Simulation summary

With HSE06, we obtain for AgF4Rh (space group C2/c, no. 15) a theoretical minimum direct energy gap of 3.38 eV and a theoretical band-gap energy (incl. SOC) of 3.23 eV.
Calculations on CuFeLaNi3 (space group P-6m2, no. 187) with r²SCAN yield a shear modulus G of 57.9 GPa, a modulus of elasticity of 151 GPa, a Poisson's ratio of 0.31, a crystal density of 8.20 g/cm^3, a bulk modulus B of 129 GPa and a universal anisotropy factor AU of 0.09.
With r²SCAN+U shifted to the HSE06 gap, we obtain for NiO2Se (space group P1, no. 1) a theoretical absorption onset energy minus bandgap of 0.24 eV, a direct absorption edge (α = 10 μm⁻¹) of 2.75 eV, an α at 589 nm (direct transitions only) of 0.00 per μm and an ideal PCE at 0.5 μm absorber thickness (direct transitions only) of 10.4 %.
With r²SCAN, we obtain for Ag3RuBr8 (space group C222) an average spin moment ms per Ru site including the moments it induces of 2.26 μB.
Calculations on GeN2SnV4 (space group P-6m2, no. 187) with r²SCAN yield a zz component of the N electric-field-gradient tensor in its principal axis system of -0.17 ×10²¹ V/m², an EFG asymmetry parameter η at the N site of 0.00, a magnitude of the N quadrupole coupling constant of 0.085 MHz and a highest pure quadrupole resonance frequency of nitrogen of 0.064 MHz.
Calculations on MgMnP2O7 (space group P21/c) with r²SCAN+U yield a shear modulus G of 56.6 GPa, a modulus of elasticity of 146 GPa, a Poisson's ratio of 0.29, a crystal density of 3.35 g/cm^3, a bulk modulus B of 116 GPa and a universal anisotropy factor AU of 0.50.
Calculations on Ag2BaP4 (space group Fddd, no. 70) with r²SCAN yield a formation energy of -0.46 eV per atom.
With r²SCAN+rVV10, we obtain for rhodium tetrafluoride (space group Cmmm, no. 65) a hole mass along the b-axis of 3.6 m_0, a hole effective mass along the a axis of 5.7 m_0 and a c-axis hole effective mass of 6.9 m_0.